Computed values

Formula  Space group  Case  Functional  Average volume per atom [A^3/atom]
Ge3Sb2S6  R3m  -  r2SCAN+rVV10  22
Cu2HgGeTe2SSe  No. 8  -  LDA  24
Sn4CdSTe4  No. 160  -  PET-OMat-S (machine-learned potential)  30
BaSr2Y  No. 123  -  MACE-MPA-0 (machine-learned potential)  49
YPtAuAg  No. 119  +0.5% uniaxial strain parallel to [001]  r2SCAN+rVV10  18
MoNb2TaC4  No. 47  -  r2SCAN  11
PdAgO2  No. 47  (001) biaxial strain, ε = +1%  HSE06  14
Cs3Au2Br  Immm  -  r2SCAN  48